First-principles data

When the homogeneous gas reaction in which MoF<sub>5</sub> and TiCl<sub>4</sub> swap ligands to yield MoClF<sub>4</sub> and TiCl<sub>3</sub>F is calculated with CCSD(T)//ωB97X-D3(BJ) (remark: not checked against measurements), the 298 K reaction enthalpy is -23.5 kJ mol⁻¹.
We ran PW6B95-D3(BJ)//ωB97X-D3(BJ) on MoOCl<sub>3</sub> + SiCl<sub>3</sub> → MoOCl<sub>2</sub> + SiCl<sub>4</sub> (abstraction, gas phase) (remark: the same calculation in ωB97M-V missed its lab check on transition metals' reaction enthalpies) and found that its 298 K reaction enthalpy is -122.3 kJ mol⁻¹.
We ran ωB97M-V//ωB97X-D3(BJ) on the gas-phase protolysis MgCp2 + HI → MgCpI + CpH and found that its 298 K reaction enthalpy is -50.4 kJ mol⁻¹, its reaction Gibbs energy Δ<sub>r</sub>G at 100 °C and 1 bar is -62.1 kJ mol⁻¹, its reaction Gibbs energy Δ<sub>r</sub>G at 200 °C and 1 bar is -65.2 kJ mol⁻¹, its reaction Gibbs energy Δ<sub>r</sub>G at 300 °C and 1 bar is -68.1 kJ mol⁻¹ and its reaction Gibbs energy Δ<sub>r</sub>G at 400 °C and 1 bar is -70.9 kJ mol⁻¹.
When the gas-phase abstraction Sb(N(CH<sub>3</sub>)<sub>2</sub>)3 + NH<sub>2</sub> → Sb(CH<sub>3</sub>NCH<sub>2</sub>)(N(CH<sub>3</sub>)<sub>2</sub>)2 + NH<sub>3</sub> is calculated with PW6B95-D3(BJ)//ωB97X-D3(BJ), the 298 K reaction enthalpy is -75.7 kJ mol⁻¹.